Formula  Space group  Method  Result
CrS3V  #11  DFT-r2SCAN  nearest neighbours (V–S) 2.28 Å; nearest neighbours (Cr–S) 2.37 Å
La2O9Ti3  #12  DFT-r2SCAN  nearest neighbours (Ti–O) 1.85 Å; nearest neighbours (La–O) 2.55 Å
Cu2HgIn2S5  #8  DFT-r2SCAN  nearest neighbours (Cu–S) 2.29 Å; nearest neighbours (In–S) 2.46 Å; nearest neighbours (Hg–S) 2.49 Å
Al4CoO8Zn  #216  r2SCAN+U  nearest neighbours (Al–O) 1.91 Å; nearest neighbours (Zn–O) 1.95 Å; nearest neighbours (Co–O) 1.96 Å